Calculated properties

* α-cristobalite SiO2(101) with 4.9 single silanols per nm², reaction O-Co(C5H5)* + H2 → O-CoH* + CpH (co-reactant's ligand exchange; following O-H* + CoCp2 → O-Co(C5H5)* + CpH; the grafted Co is bonded to one O and one OH of the surface), 1.63 nm² cell: ωB97M-V//r²SCAN+rVV10 (remark: not checked against measurements; the reference surface isn't in its lowest form) desorption energy E$_{des}$ (gaseous product) 0.43 eV